DFT results

Compound	Symmetry	System	Functional	Remark	Result
polar orthorhombic hafnium oxide	Pca21, no. 29	complex formed by Mg replacing Hf and Si replacing Hf	HSE	-	pair binding energy for E_F = E_v + E_g/2 (isolated defects minus complex) 0.35 eV
monoclinic ZrO2	P21/c	N on O's site next to Si on Zr's site	PBE0	N_O–Si_Zr(+5) can rearrange into a lower defect; N_O–Si_Zr(+5) may not be converged	pair binding energy for N_O[+5] + Si_Zr[0] → (N_O-Si_Zr)[+5] (isolated defects minus complex) 2.03 eV
β-gallium oxide	C2/m, no. 12	complex formed by Fe replacing Ga and S replacing O	HSE	Fe_Ga–S_O(+6) may not be converged; the host may rearrange around Fe_Ga–S_O(+6); S_O(+4) may not be converged; the host may rearrange around S_O(+4)	pair binding energy for Fermi level at the host's own trapped hole's level (isolated defects minus complex) 0.47 eV
alpha-quartz SiO2	P3221	B on Si's site next to interstitial Na	HSE	-	pair binding energy for B_Si[0] + Na_i[+1] → (B_Si-Na_i)[+1] (isolated defects minus complex) 0.53 eV; pair binding energy for B_Si[-1] + Na_i[+1] → (B_Si-Na_i)[0] (isolated defects minus complex) 1.38 eV
α-alumina	-	complex formed by Ti replacing Al and Zn replacing Al	PBE0	-	pair binding energy for Ti_Al[+1] + Zn_Al[+1] → (Ti_Al-Zn_Al)[+2] (isolated defects minus complex) -0.21 eV; pair binding energy for Ti_Al[+1] + Zn_Al[0] → (Ti_Al-Zn_Al)[+1] (isolated defects minus complex) 0.20 eV; pair binding energy for Ti_Al[+1] + Zn_Al[-1] → (Ti_Al-Zn_Al)[0] (isolated defects minus complex) 0.69 eV; pair binding energy for Ti_Al[0] + Zn_Al[-1] → (Ti_Al-Zn_Al)[-1] (isolated defects minus complex) 0.14 eV; pair binding energy for Ti_Al[-1] + Zn_Al[-1] → (Ti_Al-Zn_Al)[-2] (isolated defects minus complex) -0.44 eV
4H-silicon carbide	P63mc, no. 186	complex formed by P replacing C and a Si vacancy	HSE	P_C–v_Si(0) can rearrange into a lower defect; P_C–v_Si can rearrange into a lower defect; v_Si can rearrange into a lower defect	pair binding energy for p-type limit, E_F = E_v (isolated defects minus complex) 1.36 eV; pair binding energy for E_F = E_v + E_g/2 (isolated defects minus complex) 2.66 eV; pair binding energy for neutral pair from neutral constituents (isolated defects minus complex) 4.50 eV
wurtzite GaN	P63mc	S on N's site next to interstitial N	r²SCAN	-	pair binding energy for S_N[+1] + N_i[0] → (S_N-N_i)[+1] (isolated defects minus complex) -0.72 eV; pair binding energy for S_N[+1] + N_i[-1] → (S_N-N_i)[0] (isolated defects minus complex) 0.69 eV
HfZrO4	Pc	Ta on Hf's site next to a vacancy of Hf, an ordered alloy	HSE	v_Hf can rearrange into a lower defect	pair binding energy for Ta_Hf[+1] + V_Hf[-2] → (Ta_Hf-V_Hf)[-1] (isolated defects minus complex) 0.55 eV; pair binding energy for Ta_Hf[+1] + V_Hf[-4] → (Ta_Hf-V_Hf)[-3] (isolated defects minus complex) 0.83 eV